Within r2SCAN+D3(BJ)-ATM, alpha-sodium tetrahydroaluminate is found to have a calculated energy gap of 5.19 eV.